Simulation summary

At the SCAN level, a sheet of CuI (P-3m1) (3 layers) shows a CBM depth below vacuum of 2.81 eV. In the lab, CuI (F-43m) shows an electron affinity of 2.1 eV.